Simulation summary

formula	case	functional	remark	(0/-1) charge transition level above the VBM of 4H-SiC [eV]
Si vacancy with 2 N in place of 2 C beside it near the interface of SiO2 on the polar faces of 4H-SiC	distance from interface 1 3.2 Å, within 4H-SiC, (0001) Si-face in contact with SiO2	TASK	one site in one model; a broken-symmetry spin state; the same calculation in HSE06 missed its lab check	1.01